Calculated properties

crystal & space group & system & functional & remark & result \\
\hline
oxygen-vacancy–fluorine complex near the interface of an amorphous HfO2 film on amorphous In3GaZn2O8 & - & within non-crystalline HfO2, 0.0 Å from interface no. 2 & DFT-r2SCAN & one site in one model; includes a wider rearrangement of the stack; a lower structure may be missing; not checked against measurements & E_b(F) referenced to F interstitial 5.7 Å inside a-HfO2, bound > 0, E_F = E_V of a-In3GaZn2O8 1.29 eV \\
the gas-phase abstraction Cu(dmap)2 + OH → Cu(CH3N(CH3)CH2C(CH3)O)(dmap) + H2O & - & dmap: 1-dimethylamino-2-propoxide & r2SCAN-D4//ωB97X-D3(BJ) & the same calculation in ωB97M-V missed its lab check on transition metals' reaction enthalpies & H(products) − H(reactants) at 298 K -179.4 kJ/mol \\
isolated slab with 6 metal-atom layers built from bulk P21/c Hf0.5Zr0.5O2 in the (001) orientation & - & Hf and Zr in alternate planes, 2×1 cell, bare, doped with 1 Ti for Hf per 53 Å² cell, dopants in the outermost cation layer at the face with the lower vacuum level before doping & one-shot HSE06 on r2SCAN+rVV10 orbitals and geometries & not checked against measurements; includes a lasting rearrangement of the host; the k-mesh can miss a band edge & vacuum level minus VBM at the face whose vacuum level was higher before doping 8.34 eV; surface ionization energy, face with the lower undoped-film vacuum level 8.22 eV; electron affinity on the side that had the higher vacuum level in the undoped film 3.33 eV; E_A at the face with the lower vacuum level prior to doping 3.21 eV; calculated bandgap (counting any surface states) 5.01 eV \\
inward hopping of O at the Ru (0001) facet & - & O coverage 10.5 nm⁻² (6 per cell), least strongly bound atom, lowest-energy subsurface site at depth ≤ 2.15 Å → lowest-energy site at depth 2.15–4.3 Å, others stay on the surface & r2SCAN+rVV10 on rescaled rev-vdW-DF2 geometries & not checked against measurements & overall activation barrier E_a (not ZPE-corrected) 2.24 eV \\
amorphous In-Ga-Zn-O (In:Ga:Zn = 3:2:1) & - & O atom (bonded to 1 In, 1 Ga and 2 Zn; 3.35 Å from the defect) at interstitial H (charge -1; as H on metal; nearest metals Zn at 1.7 Å, In at 2.0 Å, Ga at 3.0 Å, In at 3.3 Å and Zn at 3.4 Å) & DFT-r2SCAN & such values missed their lab check; a learned potential made the glass; usually not the lowest form at this charge; includes a lasting rearrangement of the glass & ¹⁷O quadrupole coupling constant (C_Q) -1.88 MHz; quadrupolar asymmetry parameter η_Q 0.40 \\
platinum dialuminide (PtAl2) & Fm-3m & CaF2 prototype, tensile axis ∥ [221], all other σ_ij = 0 & DFT-r2SCAN & not checked against measurements; approximate; only a few wavevectors were tested & ideal strength (true stress, limited by phonon instability) 12.6 GPa; nominal tensile strain at the onset of instability 11.5 % \\
the aqueous conversion of [Ce(NO2)(H2O)7]²⁺ (distorted capped square antiprismatic, doublet, ligand bound by 2 O) to [Ce(NO2)(H2O)8]²⁺ (tricapped trigonal prismatic, doublet, ligand bound by 1 N) & - & balanced by liquid water; ligand, in any protonation state: nitrite & ωB97M-V/SMD//B3LYP-D4 with no outer waters & not checked against measurements & standard free energy change ΔG° at 25 °C 26.7 kJ/mol \\
cubic boron nitride & - & Pd_B & r2SCAN with HSE06 band edges & less sure for a partly filled d or f shell; an unsure finite-size correction; the host's gap may be too narrow & (+/2+) defect level above the top of the valence band 0.72 eV; (+/2+) defect level below the bottom of the conduction band 5.07 eV \\